Compound, Symmetry, Case, Method, Remark, Work function φ [eV]
ordered Hf0.5Ti0.5As0.5P0.5, P-3m1, "(11-20)-oriented surface, 3.6 Å film", DFT (PBEsol), -, 4.80
SrMnRhGe2, I-4m2, "(100)-oriented surface, 6.2 Å film", DFT (PBEsol), -, 3.69
NiCu2Sn4, C2/m, "(010)-oriented surface, 6.2 Å film", hybrid DFT (HSE06), -, 4.41
TiPdZn2, F-43m, "(110)-oriented surface, 4.3 Å film", optB88-vdW, -, 4.63
Ru4Ni, Immm, "(001)-oriented surface, 13.1 Å film", DFT (PBEsol), -, 4.58
Ta3AsP2, P-6m2, "(11-20)-oriented surface, 5.0 Å film", hybrid DFT (HSE06), -, 4.44
Au4Zn, R-3m, "(10-11)-oriented surface, 10.0 Å film", TM, -, 4.79
Sc2RuPd, P4/mmm, "(110)-oriented surface, 9.1 Å film", r²SCAN+SOC, -, 3.99
La2Sc2BiSb, I4mm, "(100)-oriented surface, 9.0 Å film", DFT (r2SCAN), -, 3.27
Co2AgAl4, R-3m, "(11-20) surface, 4.2 Å film", MS0, doubtful, 4.39
Zr3O2, R-3c, "(10-11)-oriented surface, 9.2 Å film", MS-PBEl, -, 2.74
Co2ZnSi, P4/mmm, "(110)-oriented surface, 7.6 Å film", hybrid DFT (HSE06), -, 4.64
Hf3MnN, Cmcm, "(110)-oriented surface, 12.4 Å film", DFT (PBEsol), -, 3.47
Ta4FeZn, P4/mcc, "(101)-oriented surface, 5.8 Å film", DFT (r2SCAN), -, 4.39
ordered Zr0.2Ti0.8, I4/m, "(101)-oriented surface, 10.5 Å film", DFT (r2SCAN), -, 3.57
Au2Ag8In, C2/m, "(001)-oriented surface, 18.7 Å film", AM05, -, 4.04